Computed values

transition-state theory on optB88-vdW//r2SCAN+rVV10 (no better than guessing on published processes) gives the initial uptake of MoCl5 with no inhibitor on bare Mo(110) versus hydroxylated wurtzite ZnO(0001), with 5.6 bridging OH per nm² (precursor at 10 Pa) (remark: r2SCAN+rVV10 missed its lab check on sticking probabilities; first steps on ideal surfaces, not a film's selectivity; this approach missed its lab check on selectivity; uptake on Mo(110) may be too high; uptake on ZnO may be too high) a log10 of the uptake rate on Mo(110) over that on ZnO (250 °C) of 0.0, a log10 of the uptake rate on Mo(110) over that on ZnO (400 °C) of 0.0 and a log10 of the uptake rate on Mo(110) over that on ZnO (550 °C) of 0.0.